Formula, Case, Method, Shortest bond from adsorbate I to surface Ru [Å], Longest C-H bond length within the adsorbate [Å], C-C bond length within the adsorbate [Å], C-I bond length within the adsorbate [Å]
CH3CH2I adsorbed on I-precovered Ru(0001) with 4.9 I atoms per nm², surface cell area 1.02 nm², rev-vdW-DF2, 2.77, 1.10, 1.51, 2.22